DFT results

Pt<sub>2</sub>OsS<sub>6</sub> (space group No. 12); r²SCAN (remark: the magnetic order is undecided); magnetic moment: 0.04 μ_B/atom